crystal & case & method & remark & O 1s binding energy relative to the average for oxygen in the defect-free film [eV] \\
\hline
amorphous oxide of Ga and Zn in the atomic ratio 1:1 & O atom (neighbours Ga at 1.89 Å (which has 4 O), Ga at 1.94 Å (4 O), Zn at 2.05 Å (5 O), Ga at 2.26 Å (5 O); 3.7 Å from the defect) at an O vacancy holding one H (charge +1; as H on metal; the missing O was bonded to 2 Ga and 2 Zn; nearest metals Zn at 1.6 Å, Zn at 1.9 Å, Ga at 3.1 Å, Zn at 3.1 Å and Ga at 3.2 Å) & HSE06 ΔSCF on r2SCAN geometries & not checked against measurements; a learned potential made the glass; includes a lasting rearrangement of the glass; without the cell's charged background, about 0.2 eV higher per unit of positive charge & 0.39 \\